First-principles data

We ran DFT (LDA) on a nanosheet of TaNbMo₂O₁₁ (tantalum niobium molybdenum oxide) in #160 (2 monolayers) (remark: doubtful) and found that its ionization potential is 8.71 eV.